{"formula": "Ru_i in amorphous ZrSiO4", "case": "in the 0 charge state, mean over the most stable site of each cell", "xc": "DFT (r2SCAN)", "remark": "this method missed its lab check; a learned potential made the glass", "NN distance around Ru [angstrom]": 2.08}
{"formula": "Nb", "sg": "Im-3m", "case": "Ru on Nb's site at the 1/2⟨111⟩ 71° mixed dislocation, Burgers vector 1/2⟨111⟩, line along ⟨111⟩, glide plane (110), one defect per 8.5 Å of line", "xc": "DFT (PBEsol)", "shortest interatomic distance to Ru in the bulk crystal [angstrom]": 2.78, "Löwdin charge of Ru in the bulk [e]": 0.14}